Calculated properties

gas-phase reaction WF6 + Si(OCH3)(OSiH3)3 → W(OSi(OSiH3)3)F5 + CH3F, second reactant: a molecular model of a methoxy group; surface modeled: silica | transition-state theory with Eckart tunneling on PBE0-D3(BJ)//ωB97X-D3(BJ) (remark: not checked against measurements) | log10(k∞/cm³ molecule⁻¹ s⁻¹) at 100 °C -48.7 | log10(k∞/cm³ molecule⁻¹ s⁻¹) at 200 °C -41.7 | log10(k∞/cm³ molecule⁻¹ s⁻¹) at 300 °C -37.2 | log10(k∞/cm³ molecule⁻¹ s⁻¹) at 400 °C -33.9
amorphous In-Ga-Zn oxide (In:Ga:Zn = 2:1:3), O atom (bonded to 3 In and 1 Zn; 2.86 Å from the defect) at an O vacancy holding two H (charge +2; as one H on metal and a hydroxyl; the missing O was bonded to 1 In and 2 Zn; nearest metals Zn at 1.9 Å, In at 2.2 Å, Zn at 2.4 Å, In at 3.1 Å and Zn at 3.6 Å) | r2SCAN meta-GGA (remark: such values missed their lab check; a learned potential made the glass) | electric quadrupole coupling constant C_Q of the O-17 nucleus 3.55 MHz | electric field gradient asymmetry parameter 0.24